- amorphous SiO2 surface at a coverage of 4.1 OH per nm², C atom (in C12H28HfO4; bonded to H, O and 2 C; C-O 1.41 Å, C-C 1.52 Å; one of 3 alike) of reacted Hf(OiPr)4 (split into C9H21HfO3 (on O) and C3H7O (on Si)), adsorption density 0.34 nm⁻²: r2SCAN+rVV10 (remark: one small patch, and a learned potential made the glass; the surface is metastable, as it has a lower form; other products may be lower) bond length C-H 1.10 Å, height above the adsorbate-free surface's top heavy atom 3.4 Å
- amorphous InGaZnO4 surface at a coverage of 6.9 OH per nm², C atom (bonded to H and 2 C, and to Zn of the surface) of intact adsorbed Pt(MeCp)Me3, adsorption density 0.86 nm⁻²: r2SCAN+rVV10 (remark: one small patch, and a learned potential made the glass; the surface is metastable, as it has a lower form; partly dissociated, with a bond stretched by over 18%; a bond of the surface opens) bond length C-H 1.09 Å, shortest bond length C-C 1.42 Å, longest bond length C-C 1.45 Å, bond length C-Zn (to the surface) 2.23 Å, height above the adsorbate-free surface's top heavy atom 0.9 Å
- bare Ta(110), C atom (in C5H12AlO; bonded to 2 H and Al, and to 3 Ta of the surface) of reacted AlMe2(OiPr) (split into C5H12AlO (on Ta) and H (on Ta)), coverage 0.81 per nm²: r2SCAN+rVV10 (remark: other products may be lower) bond length C-H 1.11 Å, bond length C-Al 2.23 Å, shortest bond length C-Ta (to the surface) 2.27 Å, longest bond length C-Ta (to the surface) 2.41 Å, height above the adsorbate-free surface's top heavy atom 1.6 Å
- monoclinic HfO2(-111) fluorinated to 18.3 F atoms/nm², C atom (bonded to 2 H, O and C; C-O 1.46 Å, C-C 1.50 Å) of intact adsorbed Si(OEt)4, adsorption density 0.76 nm⁻²: r2SCAN+rVV10 (remark: the surface is metastable, as it has a lower form; a bond of the surface opens) bond length C-H 1.09 Å, height above the adsorbate-free surface's top heavy atom 2.0 Å
- H_fcc/Ru(0001) at θ_H = 1, C atom (in C16H41HfN4, which has no bond to the surface; bonded to 3 H and C; one of 8 alike) of reacted Hf(NEt2)4 (turned into C16H41HfN4 (with H from the slab, with no bond to the surface)), adsorption density 0.63 nm⁻²: r2SCAN+rVV10 (remark: other products may be lower) bond length C-H 1.09 Å, bond length C-C 1.52 Å, height above the adsorbate-free surface's top heavy atom 4.0 Å
- pristine β-Si3N4(0001), C atom (bonded to H and 2 C; C-C 1.36 to 1.45 Å; 3.1 Å above the adsorbate-free surface's top heavy atom) of adsorbed MgCp2 (with a ligand detached from its metal), adsorption density 0.67 nm⁻²: r2SCAN+rVV10 (remark: the surface is metastable, as it has a lower form; partly dissociated, with a bond stretched by over 18%; at best metastable, as a reacted form is lower) bond length C-H 1.08 Å
- bare Ge(100), with buckled dimers (p(2×2)), C atom (in C8H13Pt; bonded to 3 H and C) of reacted Pt(MeCp)Me3 (split into C8H13Pt (on Ge) and CH3 (on Ge)), coverage 0.78 per nm²: r2SCAN+rVV10 (remark: other products may be lower) bond length C-H 1.09 Å, bond length C-C 1.49 Å, height above the adsorbate-free surface's top heavy atom 4.4 Å
- pristine wurtzite ZnO(10-10), C atom (in C2H5S; bonded to 2 H, C and S) of reacted EtSH (split into C2H5S (on Zn) and H (on O)), adsorption density 0.75 nm⁻²: r2SCAN+rVV10 (remark: other products may be lower) bond length C-H 1.09 Å, bond length C-C 1.52 Å, bond length C-S 1.83 Å, height above the adsorbate-free surface's top heavy atom 3.1 Å